Calculated properties

InAl₃N₂As₂ (Cm) was studied in DFT (LDA), where its density of states N(E) averaged over approximately E_F ± 0.2 eV equals 0.114 states/eV per atom.
Within DFT (LDA), LiAgIn₂SeS₃ (P1) (remark: doubtful: it includes the strain energy of another functional's geometry) is found to have an energy of mixing ΔE_mix (reference states: LiAgIn₂S₄ and LiAgIn₂Se₄, both in space group I-4) of 1.783 meV atom⁻¹.
Within DFT-PBEsol, Cd₃ZnS₄ (P3m1) is found to have a lowest zone-center optical phonon frequency (negative if imaginary) of 35.02 cm-1, a directionally averaged lattice thermal conductivity κ_L at 300 K of 8.418 W m-1 K-1, a lattice thermal conductivity perpendicular to the c axis at 300 K of 8.601 W m-1 K-1, a κ_ph ∥ c at 300 K of 8.050 W m-1 K-1 and an isotropic average of the lattice thermal conductivity tensor at 300 K in the absence of isotopic disorder of 8.753 W m-1 K-1.
CdGeBi₂ (I-42d) was studied in DFT (LDA), where its volume equals 33.0 Å³/atom.